magnesium oxide (space group Fm-3m), hafnium-for-magnesium substitution (Hf_Mg), charge 0, spin 1, about C2h symmetry, nucleus: Hf with 6 O at 2.19 to 2.22 Å, part of the defect and with the most spin / HSE06 hybrid DFT (remark: hardly checked against measurements for such a metal; the orbital term is left out, and may be large; the isotropic part lacks core polarization) / isotropic component of the ¹⁷⁷Hf hyperfine tensor: -14.4 MHz / ¹⁷⁷Hf anisotropic hyperfine parameter b (A∥ = a + 2b): 4.51 MHz